Computed values

CaIn2SnO6 (R3), neutral H interstitial defect, 30-atom host supercell; r2SCAN; maximum host-atom displacement: 0.509 Å
TiRu2Si, (110) film, about 15 Å thick; vdW-DF3-opt2; mean density of states in a window of roughly ±0.2 eV centred on EF: 0.304 states/eV per atom
LaN2 (I4/mmm), neutral N vacancy, 24-atom host supercell; r2SCAN; mean outward relaxation of the nearest neighbours around the defect: -0.627 Å; maximum host-atom displacement: 0.627 Å
HfZr3S6Se2 (P1), neutral S vacancy (site 3 of 6), 24-atom cell, from the pure elements; rVV10 (remark: doubtful: it relaxed to a cell whose proportions differ from the given one's by over 8%); defect formation energy: 4.06 eV
SrPdAuAs2, thin (100)-oriented layer, thickness ≈ 9 Å, indices referred to the ordered cell, Cd substituted for the outermost Au; SCAN+rVV10; WF: 3.89 eV
Y3PtZn2 (P-3m1); r2SCAN; cell volume per atom: 21.9 A^3/atom
BiSb5Se6Te3 (Cm); HSE06+D3(BJ); theoretical lowest direct band-gap energy E_dir: 0.793 eV; hole eff. mass (directional harmonic avg.): 0.301 m0
antiperovskite MgCo3C (Pm-3m), Pb substituting for Mg, 1 in 8; r2SCAN+rVV10; spin polarization near the Fermi level: -22.00 %; max. atomic spin moment ms: 1.065 μ_B